Computed values

Os in P6_3/mmc, point defect N_i, ground-state configuration, N adjacent to 4 Os
functional: r2SCAN
shortest N-Os distance: 1.87 Å
distance of N from the nearest ideal Os site: 1.51 Å